At the HSE06 level, a N_O-N_O pair in IGZO (InGaZnO4) (P2/m) (Ga and Zn ordered in rows, charge +1, spin 1/2, on the O site with 2 Ga and 2 Zn at a mean 1.99 Å and the O site with 2 Ga and 2 Zn at a mean 1.99 Å, about C2h symmetry, nucleus: Ga with 3 O at 1.80 to 1.87 Å and 1 N at 1.85 Å, 1.85 Å from the atom with the most spin, mean of 2 alike) (remark: the isotropic part lacks core polarization) shows a smallest-magnitude principal value of the ⁶⁹Ga hyperfine tensor of -54.2 MHz, a middle principal value of A(⁶⁹Ga) by magnitude of -59.7 MHz and a largest-magnitude principal value of the ⁶⁹Ga hyperfine tensor of -60.8 MHz.

According to HSE06 on r²SCAN geometries, a Ga atom (bonded to 4 O; 3.61 Å from the defect) at an O vacancy (charge +2; the missing O was bonded to 2 Ga and 1 Zn; nearest metals Zn at 2.6 Å, Zn at 3.0 Å, Ga at 3.1 Å, Ga at 3.2 Å and Ga at 3.6 Å) in a-Ga-Zn-O (cation ratio Ga:Zn = 2:1) (remark: such values missed their lab check; a learned potential made the glass; the sign means little, as η is near 1) has a ⁷¹Ga C_Q of 9.5 MHz.